{"compound": "Ta6W5Ir", "space_group": "C2/m", "method": "DFT (r2SCAN)", "bulk resistivity at room temperature [micro-ohm cm]": 9}
{"compound": "Zr2Ni2Cu", "space_group": "No. 71", "method": "DFT (r2SCAN)", "B_0 [GPa]": 154}
{"compound": "MgZr2O5", "space_group": "No. 63", "method": "first-order quasi-harmonic phonons in HSE06 (with r2SCAN's k-mesh correction)", "mean atomic volume at 300 K from the HSE06 hybrid functional with lattice vibrations included [Å³/atom]": 13.53, "fraction of the positive contribution to thermal expansion canceled by modes with negative Grüneisen parameters at 300 K (HSE06) [%]": 4, "HSE06 a-axis CTE at 300 K [10⁻⁶/K]": 4.8, "HSE06 linear thermal expansivity parallel to b at T = 300 K [10⁻⁶/K]": 5.1, "HSE06 α_c at 300 K [10⁻⁶/K]": 8.5, "minimum linear thermal expansion coefficient over all directions at 300 K (HSE06) [10⁻⁶/K]": 4.8}
{"compound": "Y3AsSe2", "space_group": "No. 71", "method": "DFT (r2SCAN)", "r2SCAN resistivity of a square wire of width 8 nm at 300 K, including any spin-orbit correction [micro-ohm cm]": 29.9, "Drude relaxation time at 300 K (r2SCAN, with any spin-orbit correction) [fs]": 8.8, "phonon contribution to the resistivity at 77 K from Ziman's formula with the r2SCAN functional and any spin-orbit coupling (SOC) correction [micro-ohm cm]": 3.64, "Drude plasma frequency from r2SCAN, SOC-corrected where applicable [eV]": 5.08, "temperature coefficient of the phonon-limited resistivity at 300 K (r2SCAN, with any spin-orbit correction) [% per K]": 0.356, "ρ_max/ρ_min over directions (r2SCAN, SOC-corrected where applicable)": 1.39}
{"compound": "ZnSc2Se4", "space_group": "No. 227", "method": "TASK", "calculated E_g^dir − E_g (TASK) [eV]": 0.00}
{"compound": "PbPr2S4", "space_group": "No. 122", "system": "carriers: electrons, per-atom: 0.05", "method": "DFT (r2SCAN)", "superconducting critical temperature T_c with 0.05 added electrons per atom in r2SCAN [K]": 4.2, "r2SCAN superconducting transition temperature from anisotropic theory with 0.05 added electrons per atom [K]": 4.2, "r2SCAN λ_ep at 0.05 e⁻/atom doping": 0.69, "logarithmic average phonon frequency ω_log at a doping of 0.05 electrons per atom in r2SCAN [meV]": 11.7}
{"compound": "Y2Co3Ge5", "space_group": "No. 72", "method": "DFT (r2SCAN)", "shear elastic modulus [GPa]": 34, "modulus of elasticity in tension [GPa]": 93}
{"compound": "Nb4NiGe", "space_group": "P4/mcc", "method": "DFT (r2SCAN)", "r2SCAN resistivity of a square wire of width 8 nm at 300 K, including any spin-orbit correction [micro-ohm cm]": 82.9, "Drude relaxation time at 300 K (r2SCAN, with any spin-orbit correction) [fs]": 6.3, "phonon contribution to the resistivity at 77 K from Ziman's formula with the r2SCAN functional and any spin-orbit coupling (SOC) correction [micro-ohm cm]": 17.64, "Drude plasma frequency from r2SCAN, SOC-corrected where applicable [eV]": 2.55, "temperature coefficient of the phonon-limited resistivity at 300 K (r2SCAN, with any spin-orbit correction) [% per K]": 0.365, "ρ_max/ρ_min over directions (r2SCAN, SOC-corrected where applicable)": 2.37}
{"compound": "KLi6TaO6", "space_group": "No. 166", "method": "hybrid DFT (HSE06)", "static dielectric constant κ": 11}
{"compound": "CsCd4P3", "space_group": "No. 123", "method": "perturbation theory (r2SCAN)", "optical dielectric constant (AMSET input)": 9.2}
{"compound": "Al2SeS", "space_group": "No. 156", "method": "vdW-DF-cx", "density [g/cm³]": 2.68, "E_hull (compound itself excluded from the hull) [meV per atom]": 314}
{"compound": "alpha-Bi2O2(SeO3)", "method": "hybrid DFT (HSE06)", "total magnetic moment per atom [μB per atom]": 0.0}
{"compound": "Ba2NiGa", "space_group": "No. 38", "method": "r2SCAN+rVV10", "density [g/cm³]": 5.39, "E_hull (compound itself excluded from the hull) [meV per atom]": 99, "cohesive energy per atom [eV/atom]": 3.28, "density of states at the Fermi energy [per eV per atom]": 1.04}
{"compound": "BeAl2SiN4", "space_group": "No. 31", "system": "temperature: 300", "method": "DFT (r2SCAN)", "r2SCAN-BTE phonon thermal conductivity at 300 K, maximised over all directions [W/mK]": 97.30, "direction-averaged phonon thermal conductivity of the isotopically pure crystal at 300 K from the Boltzmann transport equation with r2SCAN [W/mK]": 92.01, "r2SCAN BTE 4ph share of heat-carrying phonon scattering at T = 300 K [%]": 2.0, "phonon mean free path at 50% cumulative lattice thermal conductivity at 300 K (BTE, r2SCAN) [nm]": 171.3, "κ_L along a at 300 K (BTE, r2SCAN) [W/mK]": 79.72, "BTE-calculated b-direction phonon thermal conductivity κ_ph at 300 K in r2SCAN [W/mK]": 96.59}
{"compound": "MnTa2O6", "space_group": "P42/mnm", "method": "r2SCAN+U", "maximum local magnetic moment [μB]": 4.20, "magnetization [T]": 0.00, "energy of the lowest non-ferromagnetic order relative to the ferromagnetic state [meV per magnetic atom]": -5}
{"compound": "MgCdSn2As4", "space_group": "No. 82", "method": "r2SCAN's bands fitted to HSE06's (with spin-orbit coupling)", "HSE06+SOC band gap of the bands used [eV]": 0.80}
{"compound": "Ca3AlN3", "space_group": "No. 14", "method": "DFT (r2SCAN)", "remark": "without LO-TO splitting", "highest phonon wavenumber at q = 0 (without LO–TO splitting) [cm⁻¹]": 705}
{"compound": "TlBS2", "space_group": "No. 166", "method": "r2SCAN+rVV10", "shear elastic modulus [GPa]": 14, "modulus of elasticity in tension [GPa]": 37}
{"compound": "Ca2LuRuO6", "space_group": "P21/c", "method": "DFT (r2SCAN)", "shear elastic modulus [GPa]": 83, "modulus of elasticity in tension [GPa]": 212}
{"compound": "SrPr3Ir2Ge6", "space_group": "No. 191", "method": "DFT (r2SCAN)", "remark": "4f moments left out", "total magnetic moment per atom [μB per atom]": 0.0}
{"compound": "YGe2", "space_group": "No. 65", "method": "DFT (r2SCAN)", "shear elastic modulus [GPa]": 32, "modulus of elasticity in tension [GPa]": 85}
{"compound": "OsGe", "space_group": "No. 198", "method": "hybrid DFT (HSE06)", "calculated lowest direct bandgap [eV]": 0.99, "calculated band gap with SOC [eV]": 0.54}
{"compound": "RbScF4", "space_group": "No. 63", "system": "(100) surface plane", "method": "r2SCAN+rVV10", "specific surface energy [J/m2]": 0.5}
{"compound": "chalcopyrite silver aluminum telluride", "method": "hybrid DFT (HSE06)", "heat of formation [eV/atom]": -0.5}